First-principles data

## K$_2$Zn(H$_2$P$_2$O$_7$)$_2$·2H$_2$O [P$\bar{1}$, #2], Nd-for-Zn substitution (NdZn)
r2SCAN with HSE06 band edges results
remark: 4f levels left out
transition level (+/-) above E$_v$: 5.10 eV
transition level (+/-) below E$_c$: 2.04 eV

## cubic cerium dioxide, Mo interstitial (Mo$_{\mathrm{i}}$)
DD-RSH-CAM results
zero-phonon line for electron capture in charge state +3: 2.53 eV
relaxation energy for electron capture in charge state +3: 0.51 eV
⟨ħω⟩ (e⁻ capture, initial q = +3): 54 meV
lower-bound estimate of the Huang–Rhys parameter S for electron trapping in charge state +3: 9.4
classical barrier for electron capture by multiphonon emission at a center of charge +3: 1.98 eV
luminescence band maximum for radiative capture of an electron by the defect with charge +3: 2.02 eV

## Fe$_{10}$Si(112) slab [C2/m, #12], outermost layer Fe$_{10}$Si, subsurface Fe$_{10}$Si
r²SCAN results
site-projected magnetic moment of the outermost Fe atoms: 2.89 Bohr magnetons

## Sr2ScGaO5 [Ima2], Mg on Sc's site
r2SCAN with HSE06 band edges results
remark: further charges may be stable
acceptor level (0/-) above E$_v$: 0.99 eV
acceptor level (0/-) below E$_c$: 3.51 eV

## Mn$_2$InCr$_3$Se$_8$(10$\bar{1}$0) slab [R$\bar{3}$m, #166], outermost layer half a layer of Cr$_2$Se$_4$, subsurface Se
r²SCAN results
surface energy per unit area: 0.86 J m⁻²

## CuAu-ordered InAlAs2 [P-4m2], As vacancy
DD-RSH-CAM results
remark: further charges may be stable
transition level (+/-) above E$_v$: 1.25 eV
transition level (+/-) below E$_c$: 0.42 eV

## AgMg2InS4 [I-42m], Al on Mg's site
DD-RSH-CAM results
remark: further charges may be stable
donor level (+/0) above E$_v$: 3.55 eV
donor level (+/0) below E$_c$: 0.06 eV

## AlVO4 [I-4], Mo on V's site
DD-RSH-CAM results
donor level (+/0) above E$_v$: 5.43 eV
donor level (+/0) below E$_c$: 2.90 eV

## K$_3$GeO$_3$(NH$_2$) [P$\bar{1}$, #2], (010)-oriented surface, outermost layer K, subsurface H, from the bulk band edges
HSE results
electron affinity: -0.33 eV

## Mg$_4$SnSe$_6$ [Cc, #9], antisite Sn on the Mg sublattice (SnMg), 4a position with (x, y, z) = (0.13, 0.1, 0.79)
r2SCAN+rVV10 with HSE06 band edges results
remark: further charges may be stable
PL band width W(300 K) for electron capture by the +1 state: 0.39 eV

## HZO (HfZrO$_4$) [P2$_1$, #4], H-for-O substitution (HO), 2a site (0.43, 0.14, 0.37), most favorable growth conditions for the defect
r2SCAN with HSE06 band edges results
remark: further charges may be stable
defect formation energy at mid-gap: -0.64 eV

## manganese (Mn) [P4$_1$32, #213], (100)-oriented surface, outermost layer 2 Mn, subsurface Mn
r²SCAN results
surface energy per unit area: 1.86 J m⁻²